DFT results

compound & space group & system & theory & remark & result \\
\hline
M'-GdTaO$_{4}$ & - & substitutional La on the Gd site, 1/4 substitution & DFT-r2SCAN & - & cell spin magnetic moment 21 Bohr magnetons; highest spin magnetic moment among all atomic sites 6.752 Bohr magnetons \\
monoclinic MnNiV$_{2}$O$_{7}$ & C2, monoclinic & - & PET-OMat-S (machine-learned potential) & not the ground state & K$_{0}$ 110 GPa \\
tetragonal HgSb$_{2}$(1 1 0) & I4$_{1}$/amd, tetragonal & thickness t = 8.2 Å & DFT-r2SCAN & - & E$_{vac}$ − E$_{VBM}$ 4.40 eV \\
cubic HfMn$_{4}$Al & F$\bar{4}$3m, cubic & neutral Al-site vacancy, supercell size: 24 atoms & mBEEF & - & near-Fermi-level density of states (DOS, window half-width ≈ 0.4 eV) 1.057 states/eV per atom; spin polarization around the Fermi energy 14.05 % \\
FePd3Cu & Cmcm & (001) surface, 7.7 Å film & DFT-r2SCAN & - & calculated bandgap 0.00 eV \\
orthorhombic Ti$_{3}$VRu$_{2}$Si$_{4}$ & Amm2, orthorhombic & - & PET-OMat-S (machine-learned potential) & - & K$_{0}$ 173 GPa \\
orthorhombic Sr$_{2}$MgBi$_{2}$(1 1 0) & Cmc2$_{1}$, orthorhombic & thickness t = 18.8 Å & DFT-HSE06 & - & electron affinity (EA) 2.41 eV \\
tetragonal WMo$_{8}$ & I4/mmm, tetragonal & - & r2SCAN+SOC & - & near-Fermi-level density of states (DOS, window half-width ≈ 0.4 eV) 0.574 states/eV per atom \\